Q: What does DFT (r2SCAN) give for brittle cleavage on a (10-10) plane containing an interstitial helium layer in aluminum nitride (P63mc) (WZ phase, He coverage of the plane 1.62 nm⁻² = 1 per 4 primitive surface cells, cell charge q = 0, interlayer distance at the cut 1.79 Å, both surfaces Al–N terminated) (remark: not checked against measurements; may depend on the slab's thickness)?
A: The change in relaxed ideal work of fracture per He atom (energy at the new surface minus that in the bulk, negative if embrittling) is -2.15 eV, the change in relaxed work of separation ΔW_sep/W_sep,0 relative to the pure crystal is -11.5 % and the Griffith work of fracture after relaxation (both fracture surfaces together) is 4.29 J/m².